Calculated properties

Task: estimate the DFT (r2SCAN) result for In3ScO6 (space group R-3) ([11-20]–[0001] shear strain: +1.8%).
Answer: electron band mass 0.27 m₀

Task: estimate the DFT-PBEsol result for MgBe2Zn2S5 (space group R3m) (-1% equibiaxial strain in (10-10)).
Answer: electron band mass 0.43 m₀